[HSE] tetragonal CsLiZnTe2 (I-4m2, no. 119): calculated band gap = 2.49 eV